1. aqueous cleavage of the Si-O bond of Si(OH)3-OGe(OH)3 (a cluster model of SiGe's oxide) by F⁻ with NH4⁺, associative mechanism, 3 additional explicit waters, preformed etchant complex at 1 mol/L: B3LYP-D4/C-PCM (remark: this method missed its lab check) increase in Gibbs energy at 25 °C across the pair of points setting the barrier in ωB97M-V 42.4 kJ/mol
2. aqueous oxidation of the Si-Si bond of SiH(NH2)2-SiH3 (a cluster model of silicon-rich nitride) by HO2⁻, 3 additional explicit water molecules, 1 M etchant, stepwise oxidation: B3LYP-D4/C-PCM (remark: this method missed its lab check; probably overstates the barrier, as another protonated group would leave first) increase in Gibbs energy at 25 °C across the pair of points setting the barrier in ωB97M-V 32.3 kJ/mol
3. cleavage of the Ge–Ge bond in the Ge cluster model GeH$_{2}$(GeH$_{3}$)-GeH$_{3}$ by aqueous HF$_{2}$⁻, 4 more waters included explicitly, 1 mol dm⁻³ etchant, proceeds directly with no adduct: B3LYP-D4/C-PCM (remark: this method missed its lab check; rough, as its top isn't a saddle; ωB97M-V's barriers for Ge and SiGe are far above those from measured etch rates) increase in Gibbs energy at 25 °C across the pair of points setting the barrier in ωB97M-V 152.2 kJ/mol
4. the aqueous cleavage of the Si-Si bond of Si(OH)3-SiH(SiH3)2 (a cluster model of silicon) by OH⁻, 3 further explicit waters, etchant at 1 mol/L, associative path: B3LYP-D4/C-PCM (remark: this method missed its lab check) increase in Gibbs energy at 25 °C across the pair of points setting the barrier in ωB97M-V 65.7 kJ/mol
5. the aqueous cleavage of the Ge-O bond of Ge(GeH3)2(OH)-OGeH3 (a cluster model of germanium's native oxide) by HF, 3 further explicit waters, etchant at 1 mol/L, associative path: B3LYP-D4/C-PCM (remark: this method missed its lab check) increase in Gibbs energy at 25 °C across the pair of points setting the barrier in ωB97M-V 47.5 kJ/mol
6. aqueous oxidation of the Si-Sb bond of SiH2(OH)-SbH2 (a cluster model of antimony-doped silicon) by H2SO5, one-step oxidation mechanism, with 3 additional explicit waters, etchant as a preformed complex at 1 M: B3LYP-D4/C-PCM (remark: this method missed its lab check; a lower path may exist) increase in Gibbs energy at 25 °C across the pair of points setting the barrier in ωB97M-V 61.8 kJ/mol
7. Si-H cleavage reaction between the OH⁻ anion and SiGe in aqueous media (cluster model: SiH(GeH$_{3}$)F-H), associative attack at 1 molar etchant, with 3 more water molecules included explicitly: B3LYP-D4/C-PCM (remark: this method missed its lab check; rough, as its top isn't a saddle) increase in Gibbs energy at 25 °C across the pair of points setting the barrier in ωB97M-V 47.6 kJ/mol
8. water-induced Si–O bond scission of Si(OH)$_{3}$-OH in aqueous medium, pure water, 2 explicit water molecules added, via the associative pathway: B3LYP-D4/C-PCM (remark: this method missed its lab check) increase in Gibbs energy at 25 °C across the pair of points setting the barrier in ωB97M-V 99.7 kJ/mol
9. Si–C bond cleavage by HF in the low-k organosilicate cluster model Si(OH)$_{3}$-CH$_{3}$ in aqueous solution, associative attack at 1 molar etchant, with 6 more water molecules included explicitly: B3LYP-D4/C-PCM (remark: this method missed its lab check) increase in Gibbs energy at 25 °C across the pair of points setting the barrier in ωB97M-V 190.4 kJ/mol
10. the aqueous oxidation of the Ge-Si bond of GeH2(OH)-SiH3 (a cluster model of SiGe) by peracetic acid with HF, 3 further explicit waters, etchant at 1 mol/L, its parts already together, multistep oxidation: B3LYP-D4/C-PCM (remark: this method missed its lab check; ωB97M-V's barriers for Ge and SiGe are far above those from measured etch rates) increase in Gibbs energy at 25 °C across the pair of points setting the barrier in ωB97M-V 63.3 kJ/mol
11. reaction of Ti(OH)$_{3}$-NH$_{2}$ (a model cluster for the oxidized titanium nitride surface) with H$_{2}$O$_{2}$ in water that breaks the Ti–N bond without O–O cleavage, 3 extra explicit H2O, [etchant] = 1 M, incoming ligand coordinates to the metal first: B3LYP-D4/C-PCM (remark: this method missed its lab check; the metal has fewer neighbors than in many solids, so may react far more easily than its film; the metal may hold too few waters; ωB97M-V's barriers on metals are below measured ones) increase in Gibbs energy at 25 °C across the pair of points setting the barrier in ωB97M-V 49.6 kJ/mol
12. HF$_{2}$⁻(aq) cleavage of the Si-O linkage in SiF$_{3}$-OAl(OH)$_{3}$⁻, a cluster representing Al silicate, associative attack at 1 molar etchant, with 3 more water molecules included explicitly: B3LYP-D4/C-PCM (remark: this method missed its lab check; continuum solvation is poor at so high a charge; another path, with a much lower barrier, may be taken instead; the metal has fewer neighbors than in many solids, so may react far more easily than its film; the metal may hold too few waters; forms with a further bridge, which can be much lower, were left out) increase in Gibbs energy at 25 °C across the pair of points setting the barrier in ωB97M-V 29.1 kJ/mol
13. acidic In–As hydrolysis (cluster: In(OH)$_{2}$(H$_{2}$O)-AsH$_{2}$, model for: InAs, etchant: aq. H$_{3}$O⁺), no added explicit waters, c(etchant) = 1 mol dm⁻³, via hydrolysis: B3LYP-D4/C-PCM (remark: this method missed its lab check; the metal has fewer neighbors than in many solids, so may react far more easily than its film; the metal may hold too few waters; with so few waters the barrier may be far off; ωB97M-V's barriers on metals are below measured ones) increase in Gibbs energy at 25 °C across the pair of points setting the barrier in ωB97M-V 111.5 kJ/mol
14. aqueous-phase Ge–F scission of Ge(OH)$_{3}$-F by H$_{3}$PO$_{4}$, associative attack at 1 molar etchant, with 3 more water molecules included explicitly: B3LYP-D4/C-PCM (remark: this method missed its lab check) increase in Gibbs energy at 25 °C across the pair of points setting the barrier in ωB97M-V 35.1 kJ/mol
15. B–O cleavage of [BF$_{3}$-OSiH$_{3}$]⁻(aq) by OH⁻(aq) (borosilicate glass cluster model), 3 more waters included explicitly, 1 mol dm⁻³ etchant, proceeds directly with no adduct: B3LYP-D4/C-PCM (remark: this method missed its lab check; continuum solvation is poor at so high a charge) increase in Gibbs energy at 25 °C across the pair of points setting the barrier in ωB97M-V 198.6 kJ/mol
16. aqueous reaction in which water, with the help of ethane-1,2-diamine, splits the Si–C bond of Si(OH)F$_{2}$–CH$_{3}$ (a cluster model of a low-dielectric-constant organosilicate), associative attack at 1 molar etchant, with 3 more water molecules included explicitly: B3LYP-D4/C-PCM (remark: this method missed its lab check) increase in Gibbs energy at 25 °C across the pair of points setting the barrier in ωB97M-V 155.7 kJ/mol